Simulation summary

At the MACE-MPA-0+D3(BJ) (machine-learned potential) level, Al2Si2O7 in No. 12 shows a min. optical phonon freq. at Γ (imag. as negative) of -55.46 cm⁻¹.
According to MACE-MPA-0 (machine-learned potential), Ca3Ir2B in No. 15 has a min. optical phonon freq. at Γ (imag. as negative) of 41.96 cm⁻¹.
According to GGA-PBEsol, CaMgGa2 in No. 225 has a min. optical phonon freq. at Γ (imag. as negative) of 98.99 cm⁻¹.
According to PET-OMAD-S (machine-learned potential), NbPt4Pd2 in No. 12 has a min. optical phonon freq. at Γ (imag. as negative) of 94.56 cm⁻¹.
At the GGA-PBEsol level, MgAu3Zn4 in No. 12 shows a min. optical phonon freq. at Γ (imag. as negative) of 43.03 cm⁻¹.
According to PET-OMat-S (machine-learned potential), In2Ga2N3As in No. 8 has a min. optical phonon freq. at Γ (imag. as negative) of 61.64 cm⁻¹.
At the MACE-MPA-0 (machine-learned potential) level, ScHf2NiCu2Al3 in No. 38 shows a min. optical phonon freq. at Γ (imag. as negative) of 86.98 cm⁻¹.
According to GGA-PBEsol, chromium gallium carbide (Cr2GaC) in No. 160 has a min. optical phonon freq. at Γ (imag. as negative) of 125.1 cm⁻¹.